- a-InGaZnO4 at a low density of 5.53 g/cm³, O atom (neighbours Ga at 1.83 Å (which has 4 O), Ga at 1.83 Å (4 O), In at 2.08 Å (5 O)), defect-free, melt-quenched sample 4, broadened by 1 eV, energy scale aligned to the experimental peak of ZnO: r2SCAN with a full core hole (remark: not checked against measurements; a learned potential made the glass) O K-edge XANES peak cross-section (only peak) 1.17 Mb